DFT results

When wurtzite tin monocarbide is calculated with rev-vdW-DF2, the volume per atom is 16 Å³/atom.